Formula; Symmetry; Functional; Total spin magnetization with SOC [μB per formula unit]
tetragonal Ir1 Ru1 Sc4; P4/mmm; r2SCAN meta-GGA; 0.16